LAK ΔSCF on r2SCAN geometries run on orthorhombic Hf0.5Zr0.5O2 slab between the (111) surfaces of two TiN electrodes, with a further 5.6 O atoms per square nanometre, Ti atom (bonded to 3 N at 2.03 to 2.08 Å, 1 O at 2.37 Å and 1 Si at 2.54 Å; bonded to the added Si; in the electrode's outer plane that the polarization points towards) at Si on Hf's site (2.0 Å into the orthorhombic Hf0.5Zr0.5O2 from the electrode's outer plane that the polarization points towards) in a stack (remark: atoms' shifts narrowly missed their lab check; one small model of the interface; the oxide has a head-to-head domain wall; includes a wider rearrangement of the stack; atoms move off their sites) finished: ΔEB(Ti 2p) relative to the same atom in the defect-free system = -0.47 eV